DFT results

1. ordered Cd0.75Zn0.25Se(102) surface (space group I-42m): DFT (r2SCAN) specific surface energy 0.4 J/m2
2. Fe4Ge (space group I4/m), (321) surface: DFT (r2SCAN) work function φ 4.2 eV
3. Zr5Sn3Si (space group P63/mcm): r2SCAN+rVV10 ΔH_f -0.8 eV/atom
4. GeSc3Se2 (space group Immm): DFT (r2SCAN) electron-phonon resistivity at 300 K along the direction of highest conductivity 17.52 micro-ohm cm
5. AlCNSi (space group P3m1): DFT (r2SCAN) BTE-calculated LTC along the a axis at 300 K using r2SCAN 334.45 W/(m K), κ_L along b at 300 K (r2SCAN, phonon BTE) 334.45 W/(m K), c-axis κ_lat at 300 K from first-principles Boltzmann transport (r²SCAN) 231.82 W/(m K), phonon mean free path at 50% cumulative lattice thermal conductivity at 300 K (BTE, r2SCAN) 462.3 nm, Tr(κ_L)/3 of the isotopically pure material at 300 K (BTE, r2SCAN functional) 308.05 W/(m K), τ_4ph⁻¹/τ_tot⁻¹ for heat-carrying modes (r2SCAN-BTE, T = 300 K) 1.6 %
6. SSb5Sc6 (space group C2/m): r2SCAN with the coupling to phonons electronic specific heat coefficient γ calculated with r2SCAN 7.67 mJ/(mol K²)
7. changchengite (BiIrS), temperature: 300, mass of: S, mass: 79.0: Boltzmann equation in r2SCAN, with S's mass set to 79 average lattice thermal conductivity at 300 K (BTE, r2SCAN) with the atomic mass of one element changed 9.47 W/(m K), phonon thermal conductivity κ_ph in the highest-κ direction at 300 K, from the Boltzmann equation with r2SCAN and a modified mass for one element 9.47 W/(m K), minimum over directions of the lattice thermal conductivity κ_l at 300 K from r2SCAN Boltzmann transport with mass substitution on one element 9.47 W/(m K), lattice thermal conductivity anisotropy κ_max/κ_min at 300 K with one element's mass changed (BTE, r2SCAN) 1.00, isotopically pure average lattice thermal conductivity at 300 K (r2SCAN, BTE, one element's mass changed) 9.51 W/(m K), average phonon linewidth-to-frequency ratio at 300 K from the r2SCAN Boltzmann transport equation with the mass of one element modified 0.43 %
8. Cu3GaTe4 (space group I-42m), temperature: 300, grain: 20: r2SCAN+rVV10 τ_4ph⁻¹/τ_tot⁻¹ for heat-carrying modes (r2SCAN-BTE, T = 300 K) 20.2 %, phonon mean free path at 50% cumulative lattice thermal conductivity at 300 K (BTE, r2SCAN) 160.8 nm
9. Ge4LiSc4 (space group Pnma): DFT (r2SCAN) theoretical band-gap energy 0.0 eV
10. GaO3Pr (space group Pnma): hybrid DFT (HSE06) average volume per atom 12 Å³/atom
11. SrLa2Ga6 (space group P6/mmm): DFT (r2SCAN) net spin moment 0.0 μB per atom
12. Cu7In (space group Fm-3m): DFT (r2SCAN) principal plasma energy ratio ħω_p,mid/ħω_p,max 1, solar absorptivity of a planar surface 20 %, luminous transmittance in daylight (10 nm film) 45 %, Q_LSP (−ε′/ε″) at 633 nm 2.23, spectral reflectance at 633 nm 81 %, polarization-dependent reflectance difference (633 nm) 0 points